Computed values

ordered Hf0.25Ti0.75O2 in C222, no. 21 was studied in SCAN (remark: doubtful), where its hole effective mass (harmonic mean over directions) equals 2.449 m_0.

Within DFT-PBE, PbFCl-type SrFCl is found to have a lowest zone-center optical phonon frequency (negative if imaginary) of 104.0 1/cm.

Within HSE06@PBE, BaSrZr2O6 in P4/mmm, no. 123 is found to have a calculated energy gap of 5.1 eV.

In2GeSiO7 in Cm, no. 8 ((010) in-plane biaxial strain of -2.4%) was studied in DFT-PBE, where its V/N equals 13 Å³/atom.